DFT (r2SCAN) gives Zr3MoN6 in Pna21 a formation energy of -1.3 eV/atom.
DFT (r2SCAN) gives La$_4$Fe$_3$ZnSi$_4$ in P$\bar{4}$2m, tetragonal a formation energy of -0.5 eV/atom.